Computed values

Zr₃VO (Cmcm) (moments aligned ferromagnetically) was studied in r²SCAN, where its magnetization M equals 0.45 μB/atom.
CoCu₅ (C2/m) was studied in r²SCAN+SOC, where its magnetization M equals 0.31 μB/atom.
MnFe₃PtNi (Pm) was studied in LAK, where its magnetization M equals 2.17 μB/atom.
Within mBEEF, Ge₈H₂₄N₆NiO₄ (P-1) is found to have a magnetization M of 0.05 μB/atom.
Within AM05, Fe₅Ga (P-3m1) is found to have a magnetization M of 1.92 μB/atom.
Within WC, CoCu₃Al (I4mm) is found to have a magnetization M of 0.26 μB/atom.
InGaCrAlO6 (R3) (spins up-up-down) was studied in SOGGA, where its magnetization M equals 0.10 μB/atom.
FePd6Sb (P4/mmm) was studied in DFT-LDA, where its magnetization M equals 0.55 μB/atom.